formula, symmetry, system, method, result
Aurivillius-phase strontium bismuth tantalate, "Cmc2₁, No. 36", lithium interstitial (Liᵢ), r2SCAN, "net atomic charge of Li from Bader analysis, defect charge state +1 0.88 e"
MgSe₂Zn, "P-4m2, No. 115", "substitutional lithium on the zinc site (Li_{Zn}), an ordered alloy", r²SCAN+rVV10, "net atomic charge of Li from Bader analysis, defect charge state -1 0.88 e"